| Compound | Functional | Lowest optical phonon at the zone centre (negative if imaginary) [cm⁻¹] |
|---|---|---|
| 2H-TaS₂ | BEEF-vdW | 14.50 |